DFT results

Q: What does ωB97M-V//ωB97X-D3(BJ) give for the gas-phase ion-pair formation e⁻ + La(NH2)3 → La(NH2)2⁺ + NH2⁻ + e⁻ (remark: not checked against measurements)?
A: The thermochemical threshold energy at 0 K is 8.21 eV.

Task: estimate the B2GP-PLYP-D3(BJ)//ωB97X-D3(BJ) result for the electron-attachment-induced cleavage of vapor-phase GeCl4 into neutral GeCl3 and the atomic chlorine anion (remark: not checked against measurements).
Answer: thermochemical threshold energy at 0 K 0.25 eV

Q: What does ωB97M-V//ωB97X-D3(BJ) give for the gas-phase ion-pair formation e⁻ + CrO2Cl(NH2) → CrOCl(NH2)⁺ + O⁻ + e⁻ (remark: not checked against measurements; unsure, as CCSD(T) disagrees; the double hybrid and the other functionals disagree; spin-contaminated)?
A: The thermochemical threshold energy at 0 K is 11.72 eV.

Q: What does B2GP-PLYP-D3(BJ)//ωB97X-D3(BJ) give for the gas-phase dissociative electron attachment e⁻ + Ni(CO)(PF3) → Ni(CO) + PF3⁻ (remark: not checked against measurements)?
A: The thermochemical threshold energy at 0 K is 2.11 eV.

Q: What does ωB97M-V//ωB97X-D3(BJ) give for gas-phase ion-pair production with cation rearrangement (e⁻ + (SiCl3)2O → SiCl3OSiCl2⁺ + Cl⁻ + e⁻) (parent molecule: hexachlorodisiloxane) (remark: not checked against measurements)?
A: The thermochemical threshold energy at 0 K is 8.33 eV.

Q: What does ωB97M-V//ωB97X-D3(BJ) give for the gas-phase dissociative ionization e⁻ + NC4H8 → C4H7N (SMILES C1=NCCC1) + H⁺ + 2 e⁻ (parent molecule: the neutral radical of the pyrrolidino ligand) (remark: not checked against measurements)?
A: The thermochemical threshold energy at 0 K is 14.72 eV.

Task: estimate the CCSD(T)//ωB97X-D3(BJ) result for the reaction Mo(OH)2(g) + e⁻ → Mo(OH)⁺(g) + OH⁻(g) + e⁻ (remark: not checked against measurements).
Answer: thermochemical threshold energy at 0 K 10.13 eV

Q: What does B2GP-PLYP-D3(BJ)//ωB97X-D3(BJ) give for the gas-phase dissociative ionization e⁻ + BMe2(NSi2H6) → BMe(NSi2H6) + CH3⁺ + 2 e⁻ (remark: not checked against measurements)?
A: The thermochemical threshold energy at 0 K is 14.01 eV.